Calculated properties

Fe3Ni4Pt (I4/mmm), Co incorporated on the Pt sublattice, 1 in 4
functional: r2SCAN
substitution energy: 0.3 eV

Se4Ta2Te2W (P3m1), As incorporated on the Se sublattice (site 2 of 4), 1 in 16
functional: rVV10
substitution energy: 1.5 eV

Cu2Al3 (P-3m1), Ni substituting for Al (11-fold site), 1 in 18
functional: r2SCAN
lattice constant a: 4.103 Å
lattice constant c: 4.917 Å
mean distance from the doped site to its 11 nearest neighbours: 2.618 Å
change in volume per atom: -1.347 %

Mo2GaB (P63/mmc), (11-20) surface, 4.6 Å film
functional: r2SCAN
density of states within about 0.2 eV of the Fermi level: 0.710 states/eV per atom

(001) PdSbZr surface (Pnma), 11.9 Å film
functional: HISS
calculated band gap: 0.0 eV

CrGaPt6 (P4/mmm)
functional: r2SCAN
density of states within about 0.4 eV of the Fermi level: 0.887 states/eV per atom
spin polarisation near the Fermi level: 39.26 %
largest spin moment on one atom: 3.226 μB

Ba2Pd4Sn3Sr (P-4m2), neutral Pd vacancy (site 3 of 3), 30-atom cell
functional: PBEsol
density of states within about 0.4 eV of the Fermi level: 0.657 states/eV per atom

ordered Mg0.5Zn0.5Se (P1), Al incorporated on the Zn sublattice (site 2 of 3), 1 in 6
functional: vdW-DF3-opt1
calculated widest gap near the Fermi level: 1.603 eV
calculated gap between filled and empty levels: 0.000 eV